A surface Hf atom (bonded to 5 O, and to F of the adsorbate; 0.9 Å below the adsorbate-free surface's top heavy atom) beside intact adsorbed WF6 on bare monoclinic HfO2(001) (coverage 0.95 per nm²) was studied in r2SCAN ΔSCF on r2SCAN+rVV10 geometries (remark: its lab check passed, but had no case like this; the surface is metastable, as it has a lower form; at best metastable, as a reacted form is lower; a bond of the surface opens; less sure for a transition metal in a compound), where its ΔEB(Hf 4f7/2) relative to the substrate line equals 0.12 eV, its initial-state part of BE(Hf 4f7/2) − BE(substrate Hf 4f7/2) equals -0.05 eV and its final-state (screening) contribution to the Hf 4f7/2 binding energy shift from the substrate line equals 0.17 eV.
The reaction O-H* + SiH2Cl2 → O-SiH2Cl* + HCl (first ligand exchange) on chlorinated α-Al₂O₃(0001) with surface densities of 5.1 nm⁻² terminal Cl and 5.1 nm⁻² bridging OH (lateral cell size 1.37 nm²) was studied in r2SCAN+rVV10 (remark: not checked against measurements), where its E(pre-reaction complex) − E(surface) − E(gas-phase reactant) equals -0.25 eV, its energy of the separated products relative to the separated reactants equals 1.78 eV, its final-state energy with the by-product desorbed, referenced to the isolated reactants (best site found) equals 0.90 eV, its E(adsorbed products before desorption) − E(separated reactants) equals 1.54 eV and its energy cost of releasing the product molecule from the surface into the gas phase equals 0.24 eV.
Within HISS, a Ga dangling bond (backed by three N) with the Ga replaced by Ge, near the interface of SiO₂ on the polar faces of GaN (0.6 Å from the SiO₂/Ga-face GaN(0001) interface (interface 1), on the GaN side) (remark: one site in one model; the same calculation in HSE06 missed its lab check) is found to have an ε(+1/0) − E_VBM, GaN of 2.23 eV.
Within RPBE ΔSCF on r2SCAN+rVV10 geometries, a C atom (in C2H5Zn; bonded to 3 H and C) of the adsorbed product of the step O-H* + ZnEt2 → O-ZnEt* + C2H6 on TiN(111), with a full layer of O in the places of the next N, and H on one O in three (coverage 1.08 per nm²) (remark: not checked against measurements; an idealized termination; the product may have lower forms; the hole is probably overscreened in this small cell) is found to have a ΔBE (C 1s, adsorbate-free surface WF added) vs. C bonded to 3 H and C in DEZn gas of -1.34 eV.
Within r2SCAN-D4/SMD//B3LYP-D4, the aqueous oxidation of the Si-P bond of SiH2(OH)-PH2 (a cluster model of phosphorus-doped silicon) by ClO⁻ (stepwise oxidation mechanism, 3 additional explicit waters, etchant concentration 1 mol/L) (remark: this method missed its lab check; only the oxidant's O transfer was searched, and its Cl transfer may be much faster) is found to have a ΔG‡(25 °C, largest rise from reactants or any earlier minimum) of 31.0 kJ/mol and a log10 k (Eyring, per bond, k in s⁻¹, 25 °C, 1 M etchant) of 7.4.
An O atom (bonded to 2 In and 1 Ga; 2.43 Å from the defect) at an O vacancy holding two H (charge 0; as two H on metals; the missing O was bonded to 2 In and 2 Ga; nearest metals Ga at 1.6 Å, Ga at 1.9 Å, In at 2.9 Å, In at 3.4 Å and In at 3.5 Å) in a-InGaZnO (In:Ga:Zn = 3:2:1) was studied in HSE06 on r2SCAN geometries (remark: such values missed their lab check; a learned potential made the glass; includes a lasting rearrangement of the glass), where its ¹⁷O QCC (C_Q) equals 6.07 MHz.
Within harmonic transition-state theory on optB88-vdW//rev-vdW-DF2, cleavage of the ring–O bond in cyclo[C(CH₃)(O)CHCHCHCH]*, giving (MeCp)* and O*, on the (100) face of rhodium (remark: the same calculation in rev-vdW-DF2 missed its lab check on barriers) is found to have a decadic logarithm of the forward rate coefficient in s⁻¹ at 200 °C of 6.6, a decadic logarithm of the forward rate coefficient in s⁻¹ at 300 °C of 7.8, a decadic logarithm of the forward rate coefficient in s⁻¹ at 400 °C of 8.7 and a log10 of the reverse reaction rate per site in s⁻¹ at unit coverages and 300 °C of -0.3.
Within DFT-r2SCAN, an O atom (bonded to 1 In and 2 Ga; 2.58 Å from the defect) at an O vacancy (charge 0; the missing O was bonded to 2 In and 2 Ga; nearest metals Ga at 1.0 Å, Ga at 2.2 Å, In at 2.2 Å, In at 2.8 Å and Ga at 3.2 Å) in a-InGaO (In:Ga = 1:5) (remark: not checked against measurements; a learned potential made the glass; with the core hole its sign may differ) is found to have an initial-state contribution to the O 1s binding energy shift from the average over O atoms in the defect-free film of 0.46 eV and an initial-state chemical shift of the O 1s XPS binding energy from the same atom's defect-free value of 0.30 eV.